First-principles data

FeCoYGe2 (I-4m2) by MACE-MPA-0 (machine-learned potential) (remark: without LO-TO splitting) → top zone-centre optical mode 276 1/cm
Nb3TiS8 (P-3m1), -3% (0001) biaxial strain, out-of-plane dimension fixed by optB88-vdW → density of states N(E) averaged over approximately EF ± 0.4 eV 0.460 states/eV per atom
rock-salt AlN, +1.5% strain applied along the [001] axis by rVV10 → electron effective mass 0.38 m₀
Ga3In2As5 (Imm2), biaxially strained by +3% in the (001) plane by revPBE0 → calculated energy band gap 1.0 eV; vs expt.: Ga0.6In0.4As (alloy, F-43m): band gap 0.9 eV (polycrystal, direct, n-type, extrapolated to 0 K, optical absorption)